optB88-vdW run on NbTaLi2O6 (No. 146), -3% strain along [0001], no Poisson relaxation (remark: doubtful) finished: hole mass (harmonic mean over directions) = 2.761 m_e